{"formula": "monoclinic Y2Mn2B2C", "sg": "C2/m", "xc": "r2SCAN meta-GGA", "ε′(633 nm)": 5.9, "absorptive part ε_2 of the complex permittivity for 633 nm light": 16}
{"formula": "monoclinic LiSnO(AsO4)", "sg": "C2/c", "xc": "r2SCAN meta-GGA", "occupation n_4p per As atom": 1.2, "barycentre of the filled part of the As 4p band referenced to the valence band edge E_v [eV]": -4.92, "occupation n_2p per O atom": 5.0, "barycentre of the filled part of the O 2p band referenced to the valence band edge E_v [eV]": -2.42}
{"formula": "tetragonal Ca2Au4Zn3Al", "sg": "P-4m2", "xc": "r2SCAN meta-GGA", "ε′(633 nm)": -17, "absorptive part ε_2 of the complex permittivity for 633 nm light": 12}
{"formula": "ErFeB4", "sg": "Pbam", "xc": "r2SCAN meta-GGA", "elastic stiffness C44 [GPa]": 176, "elastic stiffness C55 [GPa]": 180, "elastic stiffness C66 [GPa]": 236}
{"formula": "monoclinic C14H12CoN4", "sg": "C2/c", "xc": "r2SCAN+rVV10", "avg. Bader vol. (Co) [Å^3]": 12.7, "avg. Bader vol. (C) [Å^3]": 10.1, "avg. Bader vol. (N) [Å^3]": 13.0, "avg. Bader vol. (H) [Å^3]": 6.6}
{"formula": "orthorhombic CsK2AuO2", "sg": "Pnma", "xc": "r2SCAN meta-GGA", "elastic stiffness C11 [GPa]": 45.3, "elastic stiffness C12 [GPa]": 19.4, "elastic stiffness C13 [GPa]": 31.5, "elastic stiffness C22 [GPa]": 45.3, "elastic stiffness C23 [GPa]": 16.5, "elastic stiffness C33 [GPa]": 38.6}
{"formula": "monoclinic Y6SnSe2S3", "sg": "C2/m", "xc": "r2SCAN meta-GGA", "electric field gradient V_zz at Sn [×10²¹ V/m²]": 3.90, "electric field gradient asymmetry η at the tin nucleus": 0.30, "electric field gradient V_zz at Se [×10²¹ V/m²]": 3.29, "electric field gradient asymmetry η at the selenium nucleus": 0.53}
{"formula": "MnCo2ZnC", "sg": "P4/mmm", "xc": "r2SCAN meta-GGA", "reflectance (λ = 450 nm) [%]": 50, "reflectance (λ = 550 nm) [%]": 49, "reflectance (λ = 633 nm) [%]": 48, "reflectance (λ = 650 nm) [%]": 48}
{"formula": "Li4Ni5O10", "sg": "P-1", "xc": "HSE06 hybrid DFT", "theoretical minimum direct band gap [eV]": 2.22}
{"formula": "trigonal Ni25Si9", "sg": "P-3", "xc": "r2SCAN meta-GGA", "Ni 3d partial density of states at the Fermi level per eV per Ni atom": 0.59, "Si 3p partial density of states at the Fermi level per eV per Si atom": 0.28}
{"formula": "hexagonal HfNbCAs", "sg": "P6_3mc", "xc": "r2SCAN meta-GGA", "occupation n_5d per Hf atom": 3.0, "occupation n_4d per Nb atom": 4.1, "E_F-referenced center of mass of the occupied Nb 4d partial DOS [eV]": -3.29, "occupation n_2p per C atom": 3.3, "E_F-referenced center of mass of the occupied C 2p partial DOS [eV]": -3.97, "occupation n_4s per As atom": 1.5}
{"formula": "orthorhombic RaPrCuS3", "sg": "Cmcm", "xc": "r2SCAN+rVV10", "formation energy [eV per atom]": -1.91}
{"formula": "tetragonal UV2O6", "sg": "P4_2/mnm", "xc": "r2SCAN+U", "formation energy [eV per atom]": -2.85}
{"formula": "tetragonal Nb4MnSi", "sg": "P4/mcc", "xc": "r2SCAN meta-GGA", "remark": "metallic, and in good metals electrons carry most of the heat", "B/G ratio": 1.99, "longitudinal sound velocity [km/s]": 6.25, "transverse wave speed c_T [km/s]": 3.43, "Debye sound velocity v_D [km/s]": 3.82, "θ_D [K]": 447, "amorphous limit of the lattice thermal conductivity [W/(m·K)]": 1.1}
{"formula": "hexagonal Hf6ZnSe2", "sg": "P-62m", "xc": "r2SCAN meta-GGA", "Hf–Zn nearest-neighbor distance [Å]": 2.62, "Hf–Se nearest-neighbor distance [Å]": 2.77}
{"formula": "Gd(OH)2Cl", "sg": "P21/m", "xc": "r2SCAN meta-GGA", "elastic stiffness C46 [GPa]": 3.9}
{"formula": "monoclinic Rb2CuTe2", "sg": "C2/m", "xc": "r2SCAN+rVV10", "average net Bader charge per Rb atom [e]": 0.77, "average net Bader charge per Cu atom [e]": 0.10, "average net Bader charge per Te atom [e]": -0.82}
{"formula": "Zr3CuN", "sg": "Cmcm", "xc": "r2SCAN meta-GGA", "elastic stiffness C11 [GPa]": 289, "elastic stiffness C12 [GPa]": 104, "elastic stiffness C13 [GPa]": 92.5, "elastic stiffness C22 [GPa]": 232, "elastic stiffness C23 [GPa]": 94.5, "elastic stiffness C33 [GPa]": 277}
{"formula": "MnTiGeO6", "sg": "P42nm", "xc": "r2SCAN+U shifted to the HSE06 gap", "n_⊥c (λ = 589 nm)": 2.47, "refractive index n in the crystallographic c direction at λ = 589 nm": 2.63}
{"formula": "cubic Ba4TiAs4", "sg": "P-43n", "xc": "r2SCAN+rVV10", "conduction-band density-of-states effective mass [m₀]": 1.9, "effective conduction band density of states (300 K) [per cm³]": 6.8e+19, "ΔE to next CB [eV]": 0.00, "hole effective mass m_p* [m₀]": 1.6, "m*_DOS,h [m₀]": 3.6, "effective density of states for holes at T = 300 K [per cm³]": 1.7e+20}
{"formula": "orthorhombic Zr2Pd5Pt", "sg": "Pbam", "xc": "r2SCAN meta-GGA", "density of states at the Fermi level with spin-orbit coupling [per eV per atom]": 0.23}
{"formula": "monoclinic Sc8Sn2Te", "sg": "C2/m", "xc": "r2SCAN meta-GGA", "density of states at the Fermi level with spin-orbit coupling [per eV per atom]": 0.64}
{"formula": "monoclinic C3H10NO5P", "sg": "P2_1/c", "xc": "r2SCAN+rVV10", "distance to the convex hull [meV atom⁻¹]": 162, "cohesive energy of the solid [eV per atom]": 4.26, "mass density [g/cm³]": 1.57}
{"formula": "rhombohedral Li2PbHgBr6", "sg": "R3", "xc": "r2SCAN+rVV10", "energy separation between the two highest valence bands [eV]": 0.34}
{"formula": "orthorhombic Sr3ZnIn2", "sg": "Cmmm", "xc": "r2SCAN meta-GGA", "g(E_F) [per eV per atom]": 0.58}
{"formula": "triclinic C17H13BF4N2O3", "sg": "P-1", "xc": "r2SCAN+rVV10", "avg. Bader vol. (C) [Å^3]": 9.3, "avg. Bader vol. (H) [Å^3]": 5.8, "avg. Bader vol. (B) [Å^3]": 1.0, "avg. Bader vol. (O) [Å^3]": 16.3, "avg. Bader vol. (N) [Å^3]": 10.9, "avg. Bader vol. (F) [Å^3]": 15.2}
{"formula": "cubic SrGaF6", "sg": "Fm-3m", "xc": "r2SCAN meta-GGA", "ω_p [eV]": 0.87, "v_F,rms [×10⁵ m/s]": 0.60, "bulk resistivity × electron mean free path [×10⁻¹⁶ Ω m²]": 40.9, "degree of spin polarization of the current [%]": -100}
{"formula": "cubic Y12Zn6Sn", "sg": "Im-3", "xc": "r2SCAN meta-GGA", "optical absorption per unit volume of a small spherical particle in water between 400 and 700 nm [μm²/μm³]": 23, "optical absorption per unit volume of a small spherical particle in water between 700 and 1350 nm [μm²/μm³]": 6.0}
{"formula": "LaAg2Al4Si", "sg": "P4/nmm", "xc": "r2SCAN meta-GGA", "remark": "metallic, and in good metals electrons carry most of the heat", "B/G ratio": 1.86, "longitudinal sound velocity [km/s]": 5.47, "transverse wave speed c_T [km/s]": 3.06, "Debye sound velocity v_D [km/s]": 3.41, "θ_D [K]": 377, "amorphous limit of the lattice thermal conductivity [W/(m·K)]": 0.89}
{"formula": "trigonal Co2Rh7", "sg": "P-31m", "xc": "r2SCAN meta-GGA", "formation energy [eV per atom]": 0.03}
{"formula": "orthorhombic LaFeGa2", "sg": "Cmmm", "xc": "r2SCAN meta-GGA", "maximum spin moment within an atomic sphere [μ_B]": 2.75}
{"formula": "C4H4ClN3", "sg": "P21/c", "xc": "r2SCAN+rVV10", "occupation n_3p per Cl atom": 5.1, "barycentre of the filled part of the Cl 3p band referenced to the valence band edge E_v [eV]": -3.23}